Simulation summary

Crystal & Symmetry & Theory & ⟨V_Bader⟩(La) [Å³] & ⟨V_Bader⟩(Sn) [Å³] & ⟨V_Bader⟩(Si) [Å³] \\
\hline
ordered La2Sn0.5Si0.5 & P2_1/m, No. 11 & DFT-r2SCAN & 27.8 & 43.3 & 33.3 \\